Simulation summary

With mBEEF, we obtain for Ti₆LiAs₂ [P6̄2m] a volume of 15.6 A^3/atom.

Calculations on ordered Ge₀.₅Si₀.₅O₂ [Cmmm] (external pressure of 4 GPa) with r2SCAN (remark: without LO-TO splitting) yield a highest optical phonon frequency at Γ of 924 cm⁻¹.